Computed values

Formula	Symmetry	System	Functional	Remark	Defect formation enthalpy ΔH_f [eV]
ordered Hf0.75Zr0.25Se1.5Te0.5	No. 6	neutral V_Se (site 2 of 6), vs. pure elements, 24 atoms/cell	GGA-PBE	doubtful: it includes the strain energy of another functional's geometry	3.4
ordered Ga1.5Al0.5NAs	No. 156	neutral V_As (next to 3 Al and 1 Ga), vs. pure elements, 32 atoms/cell	vdW-DF-C09	doubtful: it includes the strain energy of another functional's geometry	1.8
ordered Sc0.5Al0.5N	No. 156	neutral Cu_i, vs. pure elements, 36 atoms/cell	GGA-PBEsol	-	3.9
CrGaO3	No. 161	neutral Ga_Cr, vs. pure elements, 40 atoms/cell	LDA	doubtful: it includes the strain energy of another functional's geometry	0.2
δ-Al3Ni2	No. 164	neutral V_Al (6-fold site), 30-atom supercell, Ni-rich conditions	PET-OMat-S (machine-learned potential)	-	1.8
HfZrTiN3	No. 156	neutral B_i, vs. pure elements, 24 atoms/cell	r²SCAN	-	6.2
Ti2HfCN2	P3m1	neutral N vacancy (next to 3 Hf and 3 Ti), under +2.4% of biaxial strain in the (0001) plane, 24-atom cell, from the pure elements	GGA-PBEsol	-	3.1
rucklidgeite (PbBi2Te4)	-	neutral V_Pb, vs. pure elements, 28 atoms/cell	r²SCAN+rVV10	doubtful: it includes the strain energy of another functional's geometry	2.4
HfNbCN	No. 187	neutral N_i, vs. pure elements, 32 atoms/cell	r²SCAN	doubtful: it includes the strain energy of another functional's geometry	3.3
Ge3Si2C3	No. 156	neutral V_Si (site 2 of 2), vs. pure elements, 32 atoms/cell	GGA-PBE	-	-0.1
ordered Hg0.5Zn0.5Se0.5Te0.5	No. 160	neutral Te_i, vs. pure elements, 28 atoms/cell	WC	doubtful: it includes the strain energy of another functional's geometry	1.9
Sn6GeSi5	No. 1	neutral V_Si (site 1 of 5), vs. pure elements, 24 atoms/cell	GGA-PBEsol	doubtful	0.9
ordered NiP0.5As0.5	No. 156	neutral Ni_i, vs. pure elements, 36 atoms/cell	LDA	doubtful: it includes the strain energy of another functional's geometry	0.2
ordered W0.8Mo0.2N	No. 187	neutral V_N (site 3 of 3), vs. pure elements, 40 atoms/cell	PET-OMAD-S (machine-learned potential)	-	0.5
BaHfS3	Pm-3m	neutral Hf vacancy, 40-atom cell, from the pure elements	PET-MAD-S 1.6 (machine-learned potential)	-	9.4
Si6C5Ge	No. 25	neutral Ge_C (site 3 of 3), vs. pure elements, 48 atoms/cell	r²SCAN	-	3.3